DFT results

| crystal | case | method | P-O distance (bond to the leaving group) [Å] |
|---|---|---|---|
| second intermediate in the aqueous cleavage of the P-O bond of PH(O)(OCH2CH3)-OCH2CH3 by acid hydrolysis with H3O⁺ | 3 further explicit waters, etchant at 1 mol/L, associative path; at this point: adduct | B3LYP-D4/C-PCM | 1.784 |
| intermediate in the aqueous cleavage of the P-O bond of PH(O)(OCH2CH3)-OCH2CH3 by OH⁻ | 3 further explicit waters, etchant at 1 mol/L, associative path; at this point: adduct | B3LYP-D4/C-PCM | 1.818 |